First-principles data

near-interface Ga vacancy in a pseudomorphic In0.5Ga0.5As/InP(001) heterostructure, 8.1 Å from the interface 1 plane, in In0.5Ga0.5As, coordinated to 4 As by HSE06 (remark: one site in one model; the defect moves or rebonds away from this site; this method missed its lab check) → a_iso (69Ga, atom with the most spin, q = 0) 2038.9 MHz
V_N–H complex near the HfO2/GaN(0001) interface, in the GaN, 1.5 Å away from interface 1 with HfO2, gallium face (0001) by HSE06 (remark: one site in one model; the passivant doesn't stay bonded at the defect; its depth differs with its charge; this method missed its lab check) → a_iso (69Ga, atom with the most spin, q = +3) 1436.2 MHz
N_O near the interface of the SiO2-capped polar faces of Al0.25Ga0.75N, 2.2 Å deep in a-SiO2 beyond interface no. 1 (metal-polar Al0.25Ga0.75N(0001)), site bound to 2 Si by HSE06 (remark: one site in one model; this method missed its lab check) → a_iso (69Ga, atom with the most spin, q = -2) 4083.1 MHz
interstitial H near the Al2SiO5/GaN(0001) interface, 3.9 Å inside GaN from interface 1, where its (0001) Ga face meets Al2SiO5, bonds to 1 N in charge state +1 and to 3 Ga in charge state -1 by HSE06 (remark: one site in one model; the H stays a proton, with its electrons on the stack's own atoms; this method missed its lab check) → a_iso (69Ga, atom with the most spin, q = 0) 2042.5 MHz
an As vacancy near the interface of pseudomorphic Al0.25Ga0.75As on GaAs(001), 2.1 Å into the Al0.25Ga0.75As from interface 1, at a site bonded to 1 Al + 3 Ga by HSE06 (remark: one site in one model; this method missed its lab check) → a_iso (69Ga, atom with the most spin, q = 0) 1498.8 MHz
Ga_As near the Al2O3/cation-terminated In0.5Ga0.5As(001) interface, in the In0.5Ga0.5As slab, 7.9 Å away from its lower cation-terminated (001) boundary with Al2O3 (interface no. 2), bonded neighbours 2 Ga and 2 In by HSE06 (remark: one site in one model; this method missed its lab check) → a_iso (69Ga, atom with the most spin, q = -1) -5.6 MHz